Simulation summary

DFT-r2SCAN run on titanium nitride (No. 225), ordered substitutional alloy with V occupying 1/8 of the Ti sites, neutral Ti7VN8 cell of symmetry Fm-3m, in tension along [100], other stresses relaxed finished: shortest V–N bond length at peak stress among bonds present in the unstrained crystal = 2.08 Å, length of the longest original V–N bond at the stress maximum = 2.46 Å, shortest Ti–N bond length at peak stress among bonds present in the unstrained crystal = 2.06 Å, length of the longest original Ti–N bond at the stress maximum = 2.43 Å